Calculated properties

the reaction of adsorbed Zn(C2H5)2 with adsorbed WOF4 to form adsorbed Zn(C2H5)2F and WOF3 on W(110) was studied in r2SCAN+rVV10//rev-vdW-DF2 (remark: this method puts whole depositions too far uphill; an adsorbate has partly split), where its reaction energy relative to isolated adsorbed species, without coadsorbate interactions equals -0.58 eV. the surface reaction CH3CH2OH_ads → CH2CH2OH_ads + H_ads on Ru(0001) with 2.9 × 10¹⁴ cm⁻² of preadsorbed CH2CHCH2 (1.02 nm² cell) was studied in RPBE//rev-vdW-DF2 (remark: it binds differently on the clean surface), where its TS energy shift, covered minus clean surface, gas-referenced equals 0.82 eV. Within DFT-PBEsol, the band of the Mo-N stretch of N bonded to Mo and Si (mixed with the Si-N stretch of N bonded to Mo and Si; twist of NH2 bonded to two Si; one mode per cell) at the reacting site after the step N-H* + MoF6 → N-MoF5* + HF on β-Si3N4(0001) (NH2: 6.0 nm⁻², NH: 6.0 nm⁻²) (1.5 nm² cell) (remark: not checked against measurements; other bonds also changed, which the equation doesn't show; the product may have lower forms; rough, from few k-points) is found to have an IR intensity per cell summed over both in-plane directions of 54 km/mol. An O atom (bonded to 3 In; to 4 In without the defect; 3.94 Å from the defect) at two interstitial H from a split H2 (charge 0; as one H on metal and a hydroxyl; the metals nearest to either H are In at 1.9 Å, In at 2.1 Å, In at 2.6 Å, In at 2.6 Å and In at 3.1 Å) in amorphous In2O3 (a-In2O3) was studied in DFT-r2SCAN (remark: not checked against measurements; a learned potential made the glass; includes a lasting rearrangement of the glass; with the core hole its sign may differ), where its initial-state ΔBE(O 1s) vs. the O mean in the defect-free film equals 0.15 eV and its initial-state O 1s core-level shift (CLS) from the same atom's binding energy in the pristine structure equals -0.33 eV.